Simulation summary

Calculations on the reaction O-H* + O-Sn(OH)3* → (O)2Sn(OH)2* + H2O (condensation; following O-H* + SnCl4 → O-SnCl3* + HCl and then O-SnCl3* + H2O → O-SnCl2(OH)* + HCl and then O-SnCl2(OH)* + H2O → O-SnCl(OH)2* + HCl and then O-SnCl(OH)2* + H2O → O-Sn(OH)3* + HCl; the grafted Sn is bonded to one O and one OH of the surface) on OH-covered a-SiO$_2$ with 4.1 OH sites per nm² (slab area 1.45 nm² per cell) with RPBE//r2SCAN+rVV10 (remark: not checked against measurements; one patch of a glass that a learned potential made) yield an E$_a$ of 0.21 eV, a back-reaction barrier from the surface-bound products of 0.64 eV and an overall barrier for reaction and desorption, taken as the largest uphill energy difference from any earlier to any later state of 0.44 eV.